Simulation summary

calcium manganese oxide (CaMn2O4) (space group Fddd, No. 70) was studied in r2SCAN+SOC, where its orbital magnetic moment of manganese with spins along c equals -0.017 μ_B and its orbital moment μ_L of Mn for spins parallel to the a axis equals -0.001 μ_B.

strontium iron cobalt silicide (SrFeCoSi2) (space group I-4m2, No. 119) was studied in r2SCAN+SOC, where its orbital magnetic moment of iron with spins along c equals 0.031 μ_B, its orbital magnetic moment of cobalt with spins along c equals 0.040 μ_B, its orbital moment μ_L of Fe for spins parallel to the a axis equals 0.066 μ_B and its orbital moment μ_L of Co for spins parallel to the a axis equals 0.035 μ_B.

intermetallic MgVPd6 (space group P4/mmm, No. 123) was studied in r2SCAN+SOC, where its orbital magnetic moment of vanadium with spins along c equals 0.020 μ_B and its orbital moment μ_L of V for spins parallel to the a axis equals 0.021 μ_B.

MgTi2CoIr2Ga2 (space group P-4m2, No. 115) was studied in r2SCAN+SOC, where its orbital magnetic moment of cobalt with spins along c equals 0.039 μ_B and its orbital moment μ_L of Co for spins parallel to the a axis equals 0.038 μ_B.

Within r2SCAN+SOC, copper aluminum chromium telluride (CuAlCr4Te8) (space group F-43m, No. 216) is found to have an orbital magnetic moment of chromium with spins along c of 0.021 μ_B and an orbital moment μ_L of Cr for spins parallel to the a axis of 0.021 μ_B.

intermetallic La2CrAl3 (space group P6_3/mmc, No. 194) was studied in r2SCAN+SOC, where its orbital magnetic moment of lanthanum with spins along c equals -0.009 μ_B.

sodium chromium hydride (Na3Cr2H9) (space group P-3m1, No. 164) was studied in r2SCAN+SOC, where its orbital magnetic moment of chromium with spins along c equals -0.012 μ_B and its orbital moment μ_L of Cr for spins parallel to the a axis equals -0.012 μ_B.

manganese vanadium selenide (Mn2VSe6) (space group C2/m, No. 12) was studied in r2SCAN+SOC, where its orbital magnetic moment of manganese with spins along [2 0 −1] equals 0.028 μ_B, its orbital magnetic moment of vanadium with spins along [2 0 −1] equals -0.033 μ_B and its orbital moment μ_L of Mn for b-axis magnetisation equals 0.028 μ_B.

Within r2SCAN+SOC, intermetallic Co2RhIr2 (space group P-3m1, No. 164) is found to have an orbital magnetic moment of iridium with spins along c of -0.003 μ_B, an orbital moment μ_L of Co for spins parallel to the a axis of 0.079 μ_B and an orbital moment μ_L of Ir for spins parallel to the a axis of 0.003 μ_B.

Within r2SCAN+SOC, intermetallic Co3RhIr2 (space group P2_1/m, No. 11) is found to have an orbital magnetic moment of rhodium with spins along [0.19 0 1] of 0.032 μ_B and an orbital magnetic moment of rhodium with spins along [1 0 0.02] of 0.057 μ_B.

intermetallic MgCo2Ga (space group P4/mmm, No. 123) was studied in r2SCAN+SOC, where its orbital moment μ_L of Co for b-axis magnetisation equals 0.059 μ_B.

Within r2SCAN+SOC, iron orthotantalate (FeTaO4) (space group Pnc2, No. 30) is found to have an orbital moment μ_L of Fe for spins parallel to the a axis of 0.014 μ_B and an orbital moment μ_L of Fe for b-axis magnetisation of 0.012 μ_B.

Within r2SCAN+SOC, cesium manganese zirconium selenide (CsMnZrSe3) (space group Cmcm, No. 63) is found to have an orbital moment μ_L of Mn for b-axis magnetisation of 0.025 μ_B, an orbital moment μ_L of Zr for b-axis magnetisation of -0.027 μ_B, an orbital moment μ_L of Mn for spins parallel to the a axis of 0.026 μ_B and an orbital moment μ_L of Zr for spins parallel to the a axis of -0.024 μ_B.

zirconium manganese arsenide (Zr6MnAs2) (space group P-62m, No. 189) was studied in r2SCAN+SOC, where its orbital magnetic moment of manganese with spins along c equals -0.003 μ_B and its orbital magnetic moment of manganese with spins along [120] equals -0.007 μ_B.

Within r2SCAN+SOC, manganese gallium chromium selenide (Mn2GaCr3Se8) (space group R-3m, No. 166) is found to have an orbital magnetic moment of manganese with spins along c of 0.013 μ_B, an orbital magnetic moment of chromium with spins along c of -0.003 μ_B, an orbital moment μ_L of Mn for spins parallel to the a axis of 0.012 μ_B and an orbital moment μ_L of Cr for spins parallel to the a axis of -0.003 μ_B.

lanthanum manganese rhodium silicide (LaMnRhSi2) (space group I-4m2, No. 119) was studied in r2SCAN+SOC, where its orbital magnetic moment of manganese with spins along [1 0 −0.23] equals 0.019 μ_B, its orbital magnetic moment of rhodium with spins along [1 0 −0.23] equals -0.007 μ_B and its orbital moment μ_L of Mn for b-axis magnetisation equals 0.019 μ_B.

intermetallic MgFeSn4 (space group I4/mcm, No. 140) was studied in r2SCAN+SOC, where its orbital magnetic moment of iron with spins along c equals 0.094 μ_B and its orbital moment μ_L of Fe for spins parallel to the a axis equals 0.091 μ_B.

intermetallic V4Mn2Fe3 (space group P-3m1, No. 164) was studied in r2SCAN+SOC, where its orbital magnetic moment of manganese with spins along c equals 0.012 μ_B and its orbital moment μ_L of Mn for spins parallel to the a axis equals 0.013 μ_B.

MgMnN2 (space group R-3m) was studied in r2SCAN+SOC, where its orbital magnetic moment of manganese with spins along [0.50 1 0.20] equals -0.010 μ_B and its orbital magnetic moment of manganese with spins along [0.50 1 −0.15] equals -0.009 μ_B.

Within r2SCAN+SOC, AgCrP2Se6 (space group C2, No. 5) is found to have an orbital magnetic moment of chromium with spins along [0.31 0 1] of -0.008 μ_B and an orbital moment μ_L of Cr for b-axis magnetisation of 0.005 μ_B.

silver zinc manganese oxide (Ag2ZnMnO4) (space group P2/m, No. 10) was studied in r2SCAN+SOC, where its orbital moment μ_L of Mn for b-axis magnetisation equals -0.013 μ_B and its orbital magnetic moment of manganese with spins along [1 0 0.34] equals -0.015 μ_B.

scandium zirconium iron antimonide (Sc3Zr3FeSb2) (space group P-62m, No. 189) was studied in r2SCAN+SOC, where its orbital magnetic moment of iron with spins along c equals 0.031 μ_B, its orbital moment μ_L of Sc for spins parallel to the a axis equals 0.000 μ_B and its orbital moment μ_L of Fe for spins parallel to the a axis equals 0.036 μ_B.

Within r2SCAN+SOC, Cs2GdYS4 (space group P-3m1) is found to have an orbital magnetic moment of gadolinium with spins along [0.07 0.13 1] of 0.018 μ_B and an orbital moment μ_L of Gd for spins parallel to the a axis of 0.017 μ_B.

Within r2SCAN+SOC, intermetallic V2FeNi6 (space group C2/m, No. 12) is found to have an orbital magnetic moment of vanadium with spins along [−0.03 0 1] of -0.006 μ_B, an orbital magnetic moment of iron with spins along [−0.03 0 1] of 0.044 μ_B, an orbital magnetic moment of vanadium with spins along [1 0 0.71] of -0.005 μ_B and an orbital magnetic moment of iron with spins along [1 0 0.71] of 0.043 μ_B.